| crystal | symmetry | theory | remark | formation energy [eV per atom] |
|---|---|---|---|---|
| C3 Nb1 Ti1 W1 | P3m1 | MACE-MPA-0 (machine-learned potential) | - | -0.48 |
| Cl4 Li2 Mg1 | Cmmm | DFT (r2SCAN) | - | -2.11 |
| Ca1 Ga1 Pb1 Pt2 | P4/nmm | DFT (r2SCAN) | - | -0.67 |
| Ba1 Bi1 Cl5 I1 Li1 | P1 | SCAN | doubtful: it includes the strain energy of another functional's geometry | -1.81 |